First-principles data

Calculations on a (001)-oriented WNi8 surface (I4/mmm) (5.3 Å film) with WC yield a work function φ of 4.56 eV.